Simulation summary

Compound & Method & Interlayer distance at the interface [angstrom] \\
\hline
K (110)/BaO (001) stack & r²SCAN+rVV10 & 2.91 \\
Au (111)/BaWO4 (001) stack & r²SCAN+rVV10 & 2.65 \\
Rh (111)/ThO2 (111) stack & r²SCAN+rVV10 & 2.18 \\
CoAl (110)/NbN (110) stack & r²SCAN+rVV10 & 2.11 \\